DFT results

| crystal | space group | functional | average Bader volume of Na [Å³] | average Bader volume of Li [Å³] | average Bader volume of Hf [Å³] | average Bader volume of Te [Å³] |
|---|---|---|---|---|---|---|
| monoclinic sodium lithium hafnium telluride (Na3LiHf2Te6) | C2/m | r2SCAN+rVV10 | 9.9 | 4.2 | 15.0 | 45.9 |